First-principles data

CoSbSe in P2/m, no. 10; DFT (LDA); incompressibility: 121 GPa
joséite-A (Bi4TeS2); r²SCAN+D4; incompressibility: 36 GPa
La5Ni2Cu5 in Cmcm, no. 63; DFT-r2SCAN; incompressibility: 58 GPa
MgZnTi2O6 in R3, no. 146; r²SCAN+rVV10; incompressibility: 190 GPa
AgBi5S8 in F-43m, no. 216; r²SCAN+rVV10; incompressibility: 58 GPa
Ti3NbAl2C2 in P3m1, no. 156; DFT-r2SCAN; incompressibility: 157 GPa
Y31ZrAg32 in Im-3m, no. 229; DFT-r2SCAN; incompressibility: 73 GPa
Rh3Se8 in R-3, no. 148; DFT-r2SCAN; incompressibility: 87 GPa
skutterudite Sn3Ir2Se3 in R-3, no. 148; r²SCAN+rVV10; incompressibility: 109 GPa
L21 Pd2ZrIn; DFT-PBEsol; incompressibility: 158 GPa
Fe3GaN in R-3m, no. 166; DFT-r2SCAN; incompressibility: 163 GPa
Sc2Co3Ir in P63/mmc, no. 194; DFT-r2SCAN; incompressibility: 159 GPa
Ta5Mo4Co in P4/mmm, no. 123; DFT-PBEsol; incompressibility: 245 GPa
zinc-blende CdTe; r²SCAN+rVV10; incompressibility: 42 GPa; vs observed: bulk modulus 44.5 GPa (zincblende)
Na3AlP2 in Ibam, no. 72; r²SCAN+rVV10; incompressibility: 30 GPa
PrMg2Cu9 in P63/mmc; DFT-r2SCAN; incompressibility: 108 GPa
Sb3AsTe6 in Cm; r²SCAN+D4; incompressibility: 27 GPa
Tc4Al3 in I4/mmm, no. 139; DFT-r2SCAN; incompressibility: 222 GPa
KSbS2 in C2/c, no. 15; DFT-r2SCAN; incompressibility: 19 GPa
Zr4CuP in P4/mcc, no. 124; DFT-r2SCAN; incompressibility: 127 GPa
V4AlGeC2 in P-6m2, no. 187; DFT-r2SCAN; incompressibility: 193 GPa
NbGa15Bi8P8 in C2, no. 5; r²SCAN+rVV10; incompressibility: 63 GPa
Ta11Ir4 in P42/mnm; DFT-r2SCAN; incompressibility: 259 GPa
BaIn2F8 in C2/m, no. 12; DFT-r2SCAN; incompressibility: 106 GPa
Sr2MgPt7P3 in I-4m2; DFT-r2SCAN; incompressibility: 149 GPa
LaGe in Cmcm, no. 63; DFT-r2SCAN; incompressibility: 65 GPa
Zr2NiAl3 in R-3m, no. 166; r²SCAN+rVV10; incompressibility: 133 GPa
CrCd16Sn15As24P8 in P1, no. 1; r²SCAN+rVV10; incompressibility: 60 GPa
Ti6PtAu in Pm-3; DFT-r2SCAN; incompressibility: 153 GPa
Dy2PtAl4Si2 in I4/mmm; DFT-r2SCAN; incompressibility: 106 GPa
ThHfN2 in R-3m, no. 166; DFT-r2SCAN; incompressibility: 217 GPa
LuTa3O9 in Pnma, no. 62; DFT-r2SCAN; incompressibility: 184 GPa